{"compound": "rhenium tetraboride", "space_group": "P6_3/mmc", "method": "revPBE", "energy of formation [eV per atom]": -0.18}